| crystal | symmetry | method | remark | mixing enthalpy with respect to I41/amd TiO2 and I41/amd GeO2 [meV per atom] |
|---|---|---|---|---|
| Ti3GeO8 | C222, No. 21 | LDA+U | doubtful: it includes the strain energy of another functional's geometry | 9.262 |